First-principles data

Li2CuPdO4 (P2/m)
functional: HSE06
largest absolute integrated magnetization in any Cu atomic sphere: 0.72 μB
largest absolute integrated magnetization in any O atomic sphere: 0.15 μB

C16H15CdClN2O2S (P-1)
functional: r2SCAN+rVV10
Pugh's ductility index (B/G): 2.49
longitudinal acoustic velocity: 3.38 km s⁻¹
transverse acoustic velocity: 1.73 km s⁻¹
average acoustic velocity: 1.94 km s⁻¹
Θ_D: 261 K
glass limit of κ_lat: 0.78 W/mK

MgCrPaO6 (C2)
functional: r2SCAN
VB effective density of states at 300 K: 1.6e+20 cm^-3
separation of the two highest valence bands in the VBM spin channel: 0.91 eV
magnitude of the VBM offset between spin channels: 0.79 eV

La4AuGe (Pnma)
functional: r2SCAN
magnetization M: 0.19 μ_B/atom

La3BeVS7 (P63)
functional: r2SCAN
magnitude of the Be quadrupole coupling constant: 0.046 MHz
maximum beryllium nuclear quadrupole resonance (NQR) frequency: 0.023 MHz
principal component of the electric field gradient at the vanadium site: 3.10 ×10²¹ V/m²
(V_xx − V_yy)/V_zz at the V site: 0.72
magnitude of the V quadrupole coupling constant: 3.90 MHz
maximum vanadium nuclear quadrupole resonance (NQR) frequency: 0.789 MHz

K2InAs2 (C2/m)
functional: r2SCAN+rVV10
bare plasma frequency ω_pl: 0.78 eV
Fermi-surface rms average of v_F: 1.92 ×10⁵ m/s
interconnect figure of merit ρλ: 190 ×10⁻¹⁶ Ω m²
lowest free-carrier plasma energy: 0.49 eV
maximum plasma frequency: 1.11 eV
product of bulk resistivity and mean free path (ρ_0λ) along the optimal axis: 89.0 ×10⁻¹⁶ Ω m²

ZnHCl (P21/c)
functional: r2SCAN+rVV10 shifted to the HSE06 gap
direct-transition absorption onset at α = 1 × 10⁴ cm⁻¹: 5.25 eV
calculated optical absorption onset relative to E_g: 0.12 eV
direct-transition absorption onset at α = 10 × 10⁴ cm⁻¹: 5.79 eV
optical absorption coefficient for vertical transitions at a wavelength of 589 nm: 0.00 per μm
ideal solar cell efficiency for a 0.5 μm thick absorber with direct absorption only: 0.0 %

PbSbO(PO4) (P-1)
functional: r2SCAN
average Bader charge of Pb: 1.51 e
average Bader charge of Sb: 2.03 e
average Bader charge of P: 3.86 e
average Bader charge of O: -1.48 e

Ta2NbZn (P21/m)
functional: r2SCAN
average Bader charge of Ta: 0.05 e
average Bader charge of Nb: 0.38 e
average Bader charge of Zn: -0.48 e

Mg6AgGa2 (C2/m)
functional: r2SCAN
spectral width of the hyperbolic regime: 0.00 eV
average interband ε₂ between 800 and 2500 nm: 76

C6H16Cl2N2Pd (Cc)
functional: r2SCAN+rVV10
C11: 28.4 GPa
C12: 8.6 GPa
C13: 9.1 GPa
C22: 19.2 GPa
C23: 12.1 GPa
C33: 21.2 GPa

Rh3Pt (C2/m)
functional: r2SCAN
spectral width of the hyperbolic regime: 0.00 eV
average interband ε₂ between 800 and 2500 nm: 66

Pd5Ag2Bi (I4/mmm)
functional: r2SCAN
incompressibility: 141 GPa

Sn3GeO8 (Immm)
functional: r2SCAN
average Bader volume per Sn atom: 9.8 Å³
average Bader volume per Ge atom: 6.4 Å³
average Bader volume per O atom: 12.6 Å³

C2H4N2O4 (P-1)
functional: r2SCAN+rVV10
∂E_g/∂p: -62.1 meV/GPa
calculated V(dE_g/dV): 0.92 eV
calculated rate of change of the minimum vertical gap with the natural logarithm of volume: 1.01 eV
bulk modulus: 14.8 GPa

La2In5Ga (Amm2)
functional: r2SCAN
cell volume per atom: 26.3 Å³/atom

VBr2 (P-3m1)
functional: r2SCAN+U+rVV10
cell volume per atom: 25.6 Å³/atom

La6CoGe2S14 (P3)
functional: r2SCAN
average Bader volume per La atom: 20.7 Å³
average Bader volume per Co atom: 11.6 Å³
average Bader volume per Ge atom: 12.1 Å³
average Bader volume per S atom: 27.3 Å³

ScAg2Ga (F-43m)
functional: r2SCAN
shortest Ag–Ag distance: 2.84 Å
first-neighbor distance r(Sc–Ag): 2.84 Å
first-neighbor distance r(Sc–Ga): 2.84 Å

C17H15N3O4S (P-1)
functional: r2SCAN+rVV10
average Bader charge of C: 0.11 e
average Bader charge of H: 0.07 e
average Bader charge of O: -0.93 e
average Bader charge of N: -0.75 e
average Bader charge of S: 3.07 e

RhIr (I41/amd)
functional: r2SCAN
unscreened intraband plasma energy: 8.71 eV
minimum unscreened plasma energy over polarizations: 8.00 eV
localized surface plasmon resonance quality factor −ε_1/ε_2 at 633 nm: 0.78
solar absorptivity of the opaque material: 18 %
visible light transmittance of a 10 nm film: 8 %
spectral width of the hyperbolic regime: 0.00 eV

La4Ni3Ir (Pmm2)
functional: r2SCAN
shear elastic modulus: 15.2 GPa
Young's modulus: 42.2 GPa
Poisson's coefficient ν: 0.39
mass density: 8.30 g/cm³
bulk modulus: 61.6 GPa
universal anisotropy index (5G_V/G_R + K_V/K_R − 6): 1.8

YMgZnGa (F-43m)
functional: r2SCAN
wavelength of the dip in reflectivity: 710 nm
reflectivity at the dip: 43 %

MgGaSb (Pnma)
functional: r2SCAN
interband ε_2 at 3 eV: 26
interband ε_2 at 5 eV: 5.0

Ca3As2 (R-3c)
functional: HSE06
calculated minimum vertical gap between the valence and conduction bands: 1.89 eV
calculated band gap with SOC: 1.87 eV

Li2In2Te3S (C2)
functional: r2SCAN+rVV10
splitting of the top two valence bands: 0.18 eV

Zr5Ga (Cmmm)
functional: r2SCAN
average Bader charge of Zr: 0.31 e
average Bader charge of Ga: -1.54 e

Rb2MnF6 (P63mc)
functional: HSE06
calculated band gap: 5.78 eV

Ca7Pt2Ag2 (Imm2)
functional: r2SCAN
average Bader charge of Ca: 1.27 e
average Bader charge of Pt: -2.62 e
average Bader charge of Ag: -1.83 e

Sr2RhIrIn4 (Amm2)
functional: r2SCAN
incompressibility: 58 GPa

BaY2PdO5 (P4/mbm)
functional: HSE06
calculated minimum vertical gap between the valence and conduction bands: 4.06 eV
calculated band gap with SOC: 3.89 eV

Hf2RuAu3 (P4mm)
functional: r2SCAN
average interband ε₂ between 800 and 2500 nm: 22